Simulation summary

1. Bi(0001) (R-3m) deposited on AgI(111)B (F-43m): r²SCAN+rVV10 (remark: this method failed a lab check: work of separation) separation work 0.365 J/m²
2. Fm-3m Th(111) on P-3m1 BaMg2Sb2(0001): r²SCAN+rVV10 with HSE06 band edges (remark: this method failed a lab check: a barrier's change between two metals on one substrate) Schottky barrier Φn 0.187 eV, Schottky barrier Φp 0.979 eV
3. CdS(0001)A (P6_3mc)/Al2O3(0001) (R-3c): r²SCAN+rVV10 with HSE06 band edges VBO (CdS relative to Al2O3) 1.34 eV, CBO (CdS relative to Al2O3) -4.67 eV
4. Cu(110) (Fm-3m) deposited on HfO2(110) (Fm-3m): r²SCAN+rVV10 smallest cross-interface atomic separation 1.98 angstrom, interface dipole potential step ΔV 1.68 eV